Calculated properties

[r²SCAN with HSE06 band edges] orthorhombic CuHg2InS4 in Pmn21, orthorhombic, Mg incorporated on the In sublattice (MgIn), under the most favorable growth conditions for the defect: E_form (E_F at midgap) = 0.61 eV
[r²SCAN with HSE06 band edges] orthorhombic HfZrO4 (hafnium zirconate) in Cmmm, orthorhombic, interstitial H (H_i), under the most favorable growth conditions for the defect (remark: further charges may be stable): E_form (E_F at midgap) = 0.71 eV
[r²SCAN with HSE06 band edges] monoclinic AuSbO3 in C2/m, monoclinic, N incorporated on the O sublattice (NO), 8j site at (0.13, 0.19, 0.33), in equilibrium with the host's decomposition products (remark: The perfect crystal gains by a distortion that a defect or a carrier set off in another calculation, so it is probably unstable at 0 K, and these numbers are for the undistorted form): E_form (E_F at midgap) = 3.99 eV
[r²SCAN with HSE06 band edges] hexagonal Al3BC3 in P63cm, hexagonal, Al antisite on the B site (AlB), 4b site (1/3, 2/3, 0.26), under the growth conditions most favorable for the defect (remark: further charges may be stable): E_form (E_F at midgap) = 1.91 eV